First-principles data

crystal  system  functional  remark  O 1s core-level binding energy shift relative to the O average in the defect-free film [eV]
amorphous oxide with a metal composition of In:Ga:Zn = 2:1:1  O atom (neighbours Ga at 1.83 Å (which has 4 O), Zn at 1.92 Å (4 O), In at 2.17 Å (5 O), In at 2.63 Å (6 O); 2.9 Å from the defect) at an O vacancy (charge +2; the missing O was bonded to 2 In and 1 Ga; nearest metals In at 2.3 Å, Ga at 2.4 Å, In at 2.4 Å, In at 2.7 Å and Ga at 3.5 Å)  HSE06 ΔSCF on r²SCAN geometries  not checked against measurements; a learned potential made the glass; includes a lasting rearrangement of the glass; without the cell's charged background, about 0.2 eV higher per unit of positive charge  0.54